Computed values

## monoclinic H$_{2}$PbNi$_{2}$As$_{2}$O$_{10}$ (C2/m)
GGA-PBE results
remark: not the ground state
mean distance between the nickel site and the 6 closest atoms: 1.983 Å

## MnNiV2O7 (C2)
GGA-PBE results
remark: not the ground state
mean distance between the nickel site and the 6 closest atoms: 2.059 Å

## monoclinic In$_{3}$NiSn (Cm)
GGA-PBE results
mean distance between the nickel site and the 6 closest atoms: 2.631 Å

## monoclinic Li$_{3}$Al$_{2}$NiO$_{6}$ (C2/m)
GGA-PBEsol results
mean distance between the nickel site and the 6 closest atoms: 1.963 Å

## monoclinic Li$_{3}$Ni$_{2}$SbO$_{6}$ (C2/m)
LDA results
mean distance between the nickel site and the 6 closest atoms: 2.048 Å

## NiV2O6 (C2/m)
GGA-PBEsol results
mean distance between the nickel site and the 6 closest atoms: 2.011 Å